Computed values

bare (111)-oriented copper surface, surface Cu atom (bonded to 9 Cu, and to Br and Hf of the adsorbate; 0.1 Å above the adsorbate-free surface's top heavy atom; one of 2 alike) beside intact adsorbed HfBr4, at a coverage of 1.14/nm² / r2SCAN+rVV10 / shortest Cu-Cu bond distance: 2.52 Å / upper end of the Cu–Cu bond-length range: 2.63 Å / length of the Cu-Br bond to the adsorbed species: 2.61 Å / length of the Cu-Hf bond to the adsorbed species: 3.23 Å